Q: What does PBEsol give for tetragonal Ba2SnTiO6 (P4/mmm) (under 6 GPa) (remark: doubtful)?
A: The reciprocal of the direction-averaged inverse hole effective mass is 1.133 mₑ.

Task: estimate the PBE+D3(BJ) result for monoclinic HgBiO2 (C2/m).
Answer: effective mass of electrons 0.28 mₑ